Computed values

With DFT (LDA), we obtain for trigonal LaAgCdSb2 (P3m1) (at 4 GPa) (remark: without LO-TO splitting) a highest zone-center phonon of 173 cm⁻¹. Calculations on tetragonal LuScO2S (P4mm) with TPSSh yield a calculated band gap of 4.0 eV. Calculations on tetragonal SrCaHf2N4 (P4mm) with DFT-HSE06 yield a calculated band gap of 2.7 eV. With RPA@r²SCAN, we obtain for tetragonal TiRhCu2 (I4/mmm) a formation energy of -0.4 eV per atom. Calculations on AgBiF4 (I41/amd) (+1.6% biaxial strain in the (001) plane) with PET-MAD-S 1.6 (machine-learned potential) yield a volume of 15 Å³ per atom. Calculations on tetragonal YScIn2N4 (P4/mmm) (+3.6% biaxial strain in the (001) plane, other dimensions held) with revM11 (remark: doubtful) yield a calculated smallest direct gap of 5.387 eV. With DFT-r2SCAN, we obtain for tetragonal CaS2 (I4/mcm) a volume of 21 Å³ per atom. With SCAN, we obtain for hexagonal BaGaGe (P-6m2) (on the lattice of BaAuGe) a density of states within about 0.2 eV of the Fermi level of 0.487 states/eV per atom and a mean Fermi velocity of 5.633 10⁵ m/s.